| crystal | space group | system | functional | result |
|---|---|---|---|---|
| hafnium manganese carbide (HfMnC) | I-4m2, No. 119 | cell parameters taken from NbMnC | GGA-PBEsol | mean nearest-neighbour distance 2.020 Å; average of the 3 shortest interatomic distances from the Hf site 2.130 Å |
| TiNb2Mo5 | Cm | -2.4% biaxial strain in the (001) plane, other dimensions held | r²SCAN | mean nearest-neighbour distance 2.692 Å; minimum first-shell distance around Nb 2.679 Å; longest Nb bond length in the first coordination shell 3.243 Å |